Computed values

Calculations on FrBiBr6 (R-3) with GGA-PBEsol yield a ΔHf of -0.84 eV per atom.
Calculations on YN (P63/mmc) with PBEsol on HSE06 bands + spin-orbit coupling yield a directionally averaged electron mobility at 300 K of 155.0 cm²/Vs, an electron mobility in the ab plane at 300 K of 118.8 cm²/Vs, a c-axis electron mobility at 300 K of 227.4 cm²/Vs, a hole mobility μh at 300 K (averaged over directions) of 134.3 cm²/Vs, a mobility of holes parallel to the basal plane at T = 300 K of 75.85 cm²/Vs and a μh along c at 300 K of 251.1 cm²/Vs. In the lab, YN (Fm-3m) shows an electron mobility of 10.4 cm²/(V s) (film, 7.7e+19 carriers per cm³, 298 K, Hall mobility).